Simulation summary

Calculations on F3LiMoNa2O3 in R3 with CHGNet 0.3.0 (machine-learned potential) (remark: doubtful: the cell and its end members may not have kept one structure) yield an alloy formation enthalpy from the R3 parent compounds Na3MoO3F3 and Li3MoO3F3 of -1.399 meV atom⁻¹.